{"compound": "ordered WS0.5Se1.5", "space_group": "P3m1", "system": "Sb atom occupying a W lattice site (SbW) (next to 3 S and 3 Se), 1 out of 8", "method": "GFN1-xTB (tight binding)", "computed highest occupied to lowest unoccupied eigenvalue gap [eV]": 0.000}